Compound & System & Method & Remark & Eigenstrain along the c axis [%] & Fractional change in lattice spacing normal to c if the supercell were relaxed [%] & Dopant lattice expansion coefficient β = (Δa/a)/N [Å³] & Theoretical strain-induced band-gap shift (dopant lattice strain only) [eV] \\
\hline
InGaZnO4 (R3m) with B on 25% of the Ga sites (3.1×10²¹ cm⁻³) & crystal with Ga and Zn in separate layers, periodic array of neutral dopants, at the undoped r2SCAN lattice, site symmetry 3m & r²SCAN & not checked against measurements & -0.686 & -0.826 & -2.54 & 0.088 \\
phosphorus-doped 4H-SiC (P6_3mc) containing 1.3×10²¹ cm⁻³ of substitutional P_Si (2.78% of that sublattice) & periodic array of neutral dopants, site beside 4 C (quasi-cubic), at the undoped r2SCAN lattice, site symmetry 3m & r²SCAN & not checked against measurements; another form is close in energy, and other methods may prefer it & -0.093 & -0.078 & -0.62 & 0.001 \\